| formula | space group | theory | permittivity at 633 nm (ε1) | permittivity at 633 nm (ε2) |
|---|---|---|---|---|
| tetragonal intermetallic La$_{4}$NiZn$_{3}$ | P4/mmm | r2SCAN | -3.1 | 21 |
| monoclinic intermetallic Mo$_{3}$Ni$_{2}$Pt$_{4}$ | C2/m | r2SCAN | 3.8 | 43 |
| orthorhombic intermetallic Sr$_{4}$PtAu$_{3}$ | Pmm2 | r2SCAN | 0.13 | 9.0 |
| tetragonal intermetallic TiFePd$_{2}$ | P4/mmm | r2SCAN | 5.7 | 34 |
| Y4Zn2GaAl | R-3m | r2SCAN | 4.1 | 26 |
| Ti2Au2In | P4/mbm | r2SCAN | 1.1 | 26 |
| monoclinic intermetallic Hf$_{2}$CuGa$_{3}$ | Cm | r2SCAN | 5.4 | 18 |
| orthorhombic intermetallic Ba$_{2}$PtAg | Amm2 | r2SCAN | -0.23 | 11 |
| tetragonal yttrium scandium arsenide YScAs$_{2}$ | P4/mmm | r2SCAN | 8.5 | 13 |
| tetragonal ordered Ta$_{0.5}$Nb$_{0.5}$Mn | P4/mmm | r2SCAN | 20 | 40 |
| orthorhombic lithium praseodymium germanide Li$_{4}$Pr$_{3}$Ge$_{4}$ | Immm | r2SCAN | 6.4 | 16 |
| MgPd5Sb | P4/mmm | r2SCAN | -8.0 | 21 |